Task: estimate the r2SCAN+rVV10//rev-vdW-DF2 result for the reaction SiH3CH3* → SiH2CH3* + H* on Ni/Si-terminated NiSi(010) (axes b < a < c) (remark: not checked against measurements; a bond is so stretched that an adsorbate may be little more than its pieces).
Answer: reaction energy (each species adsorbed separately) -0.97 eV

Task: estimate the RPBE//r2SCAN+rVV10 result for the etch step (*Si)2SiBr2 + Br(g) → (*Si)SiBr3 + *Si• (Br• breaking the Si-Si back bond; once the site has reacted with 1 Br2) on Si(100)(2×1)-Br, one Br atop each dimer atom (1.18 nm² cell) (remark: not checked against measurements; includes the strain of a crowded layer; one ligand starts as a bridge to another atom; other bonds change too; without the halogen atom's spin-orbit coupling).
Answer: reaction energy (from the separated reactants to the product) -0.55 eV

Task: estimate the rev-vdW-DF2 result for dissociation of adsorbed Si₂H₆ into 2 adsorbed SiH₃ on the Si-terminated NbSi₂(10-12) surface precovered with 13.7 Si per nm² (1.53 nm² cell) (remark: not checked against measurements; the layer has a lower arrangement that the search missed).
Answer: reaction energy (each species adsorbed separately) -1.01 eV

Task: estimate the r2SCAN+rVV10//rev-vdW-DF2 result for the reaction RhCp(CO)2* → RhCp(CO)* + CO* on Rh(100) (remark: this method puts whole depositions too far uphill; an adsorbate's ring lies on the surface, and has nearly left its metal; a ligand is bound by another atom than usual).
Answer: reaction energy (each species adsorbed separately) -0.48 eV